With r²SCAN+rVV10, we obtain for Ba$_{4}$P$_{2}$O in Cmce, #64 a net magnetic moment of 0.00 μB/atom. Calculations on K$_{2}$Ni$_{12}$As$_{7}$ in P$\bar{6}$, #174 with r2SCAN meta-GGA yield a density of 7.35 g/cm³, a cohesive energy of 3.96 eV/atom and a states at Fermi level of 0.61 per eV per atom.